DFT results

Crystal  System  Method  Remark  Result
gas-phase reaction GeH2Br2 → GeHBr2 + H  -  PBE0-D3(BJ)  -  bond dissociation enthalpy at 298 K 314.8 kJ/mol; reaction entropy at 298 K and 1 bar 125 J/(mol K)
gas-phase reaction Cr(CO)5(py) → Cr(CO)4(py) + CO  py: pyridine  PBE0-D3(BJ)  this method missed its lab check  bond dissociation enthalpy at 298 K 161.5 kJ/mol; reaction entropy at 298 K and 1 bar 174 J/(mol K)
gas-phase reaction SnCl2(NH2Me) → SnCl2 + MeNH2  -  r²SCAN-D4//PBE0-D3(BJ)  not checked against measurements  bond dissociation enthalpy at 298 K 107.2 kJ/mol
the gas-phase reaction GeCl3(OH) → GeCl3 + OH  -  CCSD(T)//PBE0-D3(BJ)  not checked against measurements  bond dissociation enthalpy at 298 K 415.7 kJ/mol
gas-phase reaction GaCl2(acac) → GaCl(acac) + Cl  acac: acetylacetonato  ωB97M(2)//PBE0-D3(BJ)  not checked against measurements  bond dissociation enthalpy at 298 K 439.7 kJ/mol
gas-phase reaction AsH2Me → AsH2 + Me  -  r²SCAN-D4//PBE0-D3(BJ)  -  bond dissociation enthalpy at 298 K 243.1 kJ/mol
the gas-phase reaction Te(SH)2 → Te(SH) + SH  -  ωB97M-V//PBE0-D3(BJ)  not checked against measurements  bond dissociation enthalpy at 298 K 214.7 kJ/mol; Gibbs energy of reaction at 298 K and 1 bar 171 kJ/mol; Gibbs energy of reaction at 500 K and 1 bar 141 kJ/mol; Gibbs energy of reaction at 700 K and 1 bar 112 kJ/mol
gas-phase reaction ZnMe(StBu) → ZnMe + StBu  -  ωB97M(2)//PBE0-D3(BJ)  not checked against measurements  bond dissociation enthalpy at 298 K 343.9 kJ/mol
gas-phase reaction AlH2F → AlH2 + F  -  PBE0-D3(BJ)  not checked against measurements  bond dissociation enthalpy at 298 K 634.7 kJ/mol; reaction entropy at 298 K and 1 bar 131 J/(mol K)
gas-phase reaction Zr(NH2)(OMe)3 → Zr(OMe)3 + NH2  -  CCSD(T)//PBE0-D3(BJ)  not checked against measurements  bond dissociation enthalpy at 298 K 402.2 kJ/mol
gas-phase reaction CCl → C + Cl  -  ωB97M(2)//PBE0-D3(BJ)  -  bond dissociation enthalpy at 298 K 396.7 kJ/mol
the gas-phase reaction NbF4(NHtBu) → NbF4 + NHtBu  -  PBE0-D3(BJ)  not checked against measurements  bond dissociation enthalpy at 298 K 313.6 kJ/mol; reaction entropy at 298 K and 1 bar 194 J/(mol K)
gas-phase reaction TaCl4(OAc) → TaCl4 + OAc  -  PBE0-D3(BJ)  not checked against measurements  bond dissociation enthalpy at 298 K 393.9 kJ/mol; reaction entropy at 298 K and 1 bar 198 J/(mol K)
the gas-phase reaction MoOCl3 → MoCl3 + O  -  r²SCAN-D4//PBE0-D3(BJ)  not checked against measurements  bond dissociation enthalpy at 298 K 613.5 kJ/mol
the gas-phase reaction Mo(OH)5 → Mo(OH)4 + OH  -  ωB97M(2)//PBE0-D3(BJ)  not checked against measurements  bond dissociation enthalpy at 298 K 362.7 kJ/mol
gas-phase reaction WOCl4(CO) → WOCl4 + CO  -  ωB97M(2)//PBE0-D3(BJ)  this method missed its lab check  bond dissociation enthalpy at 298 K 29.4 kJ/mol
gas-phase reaction La(hmds)3 → La(hmds)2 + hmds  hmds: bis(trimethylsilyl)amido  ωB97M-V//PBE0-D3(BJ)  not checked against measurements  bond dissociation enthalpy at 298 K 503.8 kJ/mol; Gibbs energy of reaction at 298 K and 1 bar 431 kJ/mol; Gibbs energy of reaction at 500 K and 1 bar 378 kJ/mol; Gibbs energy of reaction at 700 K and 1 bar 326 kJ/mol
the gas-phase reaction SiCl3Br → SiCl2Br + Cl  -  PBE0-D3(BJ)  -  bond dissociation enthalpy at 298 K 437.6 kJ/mol; reaction entropy at 298 K and 1 bar 151 J/(mol K)
the gas-phase reaction InH2(NMe2) → InH(NMe2) + H  -  PBE0-D3(BJ)  not checked against measurements  bond dissociation enthalpy at 298 K 290.3 kJ/mol; reaction entropy at 298 K and 1 bar 124 J/(mol K)
gas-phase reaction Cu(OAc)2 → Cu(OAc) + OAc  -  ωB97M-V//PBE0-D3(BJ)  not checked against measurements  bond dissociation enthalpy at 298 K 352.6 kJ/mol; Gibbs energy of reaction at 298 K and 1 bar 295 kJ/mol; Gibbs energy of reaction at 500 K and 1 bar 255 kJ/mol; Gibbs energy of reaction at 700 K and 1 bar 215 kJ/mol
the gas-phase reaction Sb(OH) → Sb + OH  -  ωB97M-V//PBE0-D3(BJ)  not checked against measurements  bond dissociation enthalpy at 298 K 300.2 kJ/mol; Gibbs energy of reaction at 298 K and 1 bar 270 kJ/mol; Gibbs energy of reaction at 500 K and 1 bar 249 kJ/mol; Gibbs energy of reaction at 700 K and 1 bar 228 kJ/mol
gas-phase reaction AlCl2(NEtMe) → AlCl2 + NEtMe  -  CCSD(T)//PBE0-D3(BJ)  not checked against measurements  bond dissociation enthalpy at 298 K 393.7 kJ/mol
gas-phase reaction YCl3 → YCl2 + Cl  -  CCSD(T)//PBE0-D3(BJ)  not checked against measurements  bond dissociation enthalpy at 298 K 510.8 kJ/mol
gas-phase reaction GaH2(NMe2) → GaH2 + NMe2  -  CCSD(T)//PBE0-D3(BJ)  not checked against measurements  bond dissociation enthalpy at 298 K 350.5 kJ/mol
gas-phase reaction WO2 → WO + O  -  ωB97M(2)//PBE0-D3(BJ)  not checked against measurements; spin-orbit coupling is treated only roughly; a ground state's spin is unsure  bond dissociation enthalpy at 298 K 666.6 kJ/mol
gas-phase reaction Co(C2Me2)(CO)2(NO) → Co(CO)2(NO) + butyne  C2Me2: 2-butyne, butyne: 2-butyne  r²SCAN-D4//PBE0-D3(BJ)  this method missed its lab check; the functionals disagree widely; the program warned about an electronic state  bond dissociation enthalpy at 298 K 126.2 kJ/mol
gas-phase reaction VCl3I → VCl3 + I  -  PBE0-D3(BJ)  -  bond dissociation enthalpy at 298 K 159.5 kJ/mol; reaction entropy at 298 K and 1 bar 132 J/(mol K)
gas-phase reaction SbCl3(py) → SbCl3 + pyridine  py: pyridine  ωB97M-V//PBE0-D3(BJ)  not checked against measurements  bond dissociation enthalpy at 298 K 47.8 kJ/mol; Gibbs energy of reaction at 298 K and 1 bar 3 kJ/mol; Gibbs energy of reaction at 500 K and 1 bar -31 kJ/mol; Gibbs energy of reaction at 700 K and 1 bar -65 kJ/mol
gas-phase reaction Zr(NMe2)3(OEt) → Zr(NMe2)2(OEt) + NMe2  -  r²SCAN-D4//PBE0-D3(BJ)  not checked against measurements  bond dissociation enthalpy at 298 K 339.2 kJ/mol
gas-phase reaction ZnMe(OAc) → ZnMe + OAc  -  ωB97M-V//PBE0-D3(BJ)  not checked against measurements  bond dissociation enthalpy at 298 K 448.1 kJ/mol; Gibbs energy of reaction at 298 K and 1 bar 403 kJ/mol; Gibbs energy of reaction at 500 K and 1 bar 369 kJ/mol; Gibbs energy of reaction at 700 K and 1 bar 336 kJ/mol
gas-phase reaction WOCl4(OH2) → WOCl4 + H2O  -  PBE0-D3(BJ)  this method missed its lab check  bond dissociation enthalpy at 298 K 53.7 kJ/mol; reaction entropy at 298 K and 1 bar 126 J/(mol K)
gas-phase reaction W(NtBu)2(NH2)2 → W(NtBu)2(NH2) + NH2  -  ωB97M-V//PBE0-D3(BJ)  not checked against measurements  bond dissociation enthalpy at 298 K 393.2 kJ/mol; Gibbs energy of reaction at 298 K and 1 bar 343 kJ/mol; Gibbs energy of reaction at 500 K and 1 bar 309 kJ/mol; Gibbs energy of reaction at 700 K and 1 bar 276 kJ/mol